{"formula": "C18H12O14Yb2", "sg": "#2", "xc": "r²SCAN+rVV10 shifted to the HSE06 gap", "direct optical absorption onset E_onset at 1 μm⁻¹ [eV]": 4.12, "calculated onset–gap separation (E_onset − E_gap) [eV]": 0.00, "direct optical absorption onset E_onset at 10 μm⁻¹ [eV]": 6.97, "absorption coefficient at 589 nm from direct transitions [per μm]": 0.00, "η_max of an ideal 0.5 μm thick solar cell (direct transitions only) [%]": 0.0}
{"formula": "Na2Sm2Ti3O10", "sg": "#139", "xc": "r²SCAN shifted to the HSE06 gap", "remark": "4f levels left out", "direct optical absorption onset E_onset at 1 μm⁻¹ [eV]": 4.61, "calculated onset–gap separation (E_onset − E_gap) [eV]": 0.96, "direct optical absorption onset E_onset at 10 μm⁻¹ [eV]": 5.07, "absorption coefficient at 589 nm from direct transitions [per μm]": 0.00, "η_max of an ideal 0.5 μm thick solar cell (direct transitions only) [%]": 0.0}
{"formula": "KZn(CO3)F", "sg": "P-6c2", "xc": "r²SCAN shifted to the HSE06 gap", "direct optical absorption onset E_onset at 1 μm⁻¹ [eV]": 7.42, "calculated onset–gap separation (E_onset − E_gap) [eV]": 1.12, "direct optical absorption onset E_onset at 10 μm⁻¹ [eV]": 7.90, "absorption coefficient at 589 nm from direct transitions [per μm]": 0.00, "η_max of an ideal 0.5 μm thick solar cell (direct transitions only) [%]": 0.0}
{"formula": "TlMn2InBr8", "sg": "#12", "xc": "r²SCAN+U+rVV10 shifted to the HSE06 gap", "direct optical absorption onset E_onset at 1 μm⁻¹ [eV]": 3.12, "calculated onset–gap separation (E_onset − E_gap) [eV]": 0.10, "direct optical absorption onset E_onset at 10 μm⁻¹ [eV]": 3.67, "absorption coefficient at 589 nm from direct transitions [per μm]": 0.00, "η_max of an ideal 0.5 μm thick solar cell (direct transitions only) [%]": 3.4}
{"formula": "CaMg4S5", "sg": "C2/m", "xc": "r²SCAN shifted to the HSE06 gap", "direct optical absorption onset E_onset at 1 μm⁻¹ [eV]": 4.60, "calculated onset–gap separation (E_onset − E_gap) [eV]": 0.43, "direct optical absorption onset E_onset at 10 μm⁻¹ [eV]": 5.24, "absorption coefficient at 589 nm from direct transitions [per μm]": 0.00, "η_max of an ideal 0.5 μm thick solar cell (direct transitions only) [%]": 0.0}
{"formula": "ThSn2F8", "sg": "C2/m", "xc": "r²SCAN+rVV10 shifted to the HSE06 gap", "direct optical absorption onset E_onset at 1 μm⁻¹ [eV]": 5.76, "calculated onset–gap separation (E_onset − E_gap) [eV]": 0.22, "direct optical absorption onset E_onset at 10 μm⁻¹ [eV]": 5.88, "absorption coefficient at 589 nm from direct transitions [per μm]": 0.00, "η_max of an ideal 0.5 μm thick solar cell (direct transitions only) [%]": 0.0}
{"formula": "C8H7Br2NO", "sg": "P21/c", "xc": "r²SCAN+rVV10 shifted to the HSE06 gap", "direct optical absorption onset E_onset at 1 μm⁻¹ [eV]": 2.99, "calculated onset–gap separation (E_onset − E_gap) [eV]": 0.06, "direct optical absorption onset E_onset at 10 μm⁻¹ [eV]": 3.22, "absorption coefficient at 589 nm from direct transitions [per μm]": 0.00, "η_max of an ideal 0.5 μm thick solar cell (direct transitions only) [%]": 4.3}
{"formula": "ordered Ba0.5Sr0.5S", "sg": "#194", "xc": "r²SCAN+rVV10 shifted to the HSE06 gap", "direct optical absorption onset E_onset at 1 μm⁻¹ [eV]": 3.56, "calculated onset–gap separation (E_onset − E_gap) [eV]": 0.46, "direct optical absorption onset E_onset at 10 μm⁻¹ [eV]": 3.79, "absorption coefficient at 589 nm from direct transitions [per μm]": 0.00, "η_max of an ideal 0.5 μm thick solar cell (direct transitions only) [%]": 0.9}
{"formula": "Na2S2O3", "sg": "#14", "xc": "r²SCAN shifted to the HSE06 gap", "direct optical absorption onset E_onset at 1 μm⁻¹ [eV]": 5.80, "calculated onset–gap separation (E_onset − E_gap) [eV]": 0.12, "direct optical absorption onset E_onset at 10 μm⁻¹ [eV]": 6.15, "absorption coefficient at 589 nm from direct transitions [per μm]": 0.00, "η_max of an ideal 0.5 μm thick solar cell (direct transitions only) [%]": 0.0}
{"formula": "YMnF5", "sg": "C2/c", "xc": "r²SCAN+U shifted to the HSE06 gap", "direct optical absorption onset E_onset at 1 μm⁻¹ [eV]": 6.80, "calculated onset–gap separation (E_onset − E_gap) [eV]": 1.29, "direct optical absorption onset E_onset at 10 μm⁻¹ [eV]": 7.94, "absorption coefficient at 589 nm from direct transitions [per μm]": 0.00, "η_max of an ideal 0.5 μm thick solar cell (direct transitions only) [%]": 0.0}
{"formula": "Na2BeSe2", "sg": "#72", "xc": "r²SCAN shifted to the HSE06 gap", "direct optical absorption onset E_onset at 1 μm⁻¹ [eV]": 3.92, "calculated onset–gap separation (E_onset − E_gap) [eV]": 0.12, "direct optical absorption onset E_onset at 10 μm⁻¹ [eV]": 4.55, "absorption coefficient at 589 nm from direct transitions [per μm]": 0.00, "η_max of an ideal 0.5 μm thick solar cell (direct transitions only) [%]": 0.1}
{"formula": "LaAuOS", "sg": "#4", "xc": "r²SCAN shifted to the HSE06 gap", "direct optical absorption onset E_onset at 1 μm⁻¹ [eV]": 3.44, "calculated onset–gap separation (E_onset − E_gap) [eV]": 0.21, "direct optical absorption onset E_onset at 10 μm⁻¹ [eV]": 3.66, "absorption coefficient at 589 nm from direct transitions [per μm]": 0.00, "η_max of an ideal 0.5 μm thick solar cell (direct transitions only) [%]": 1.4}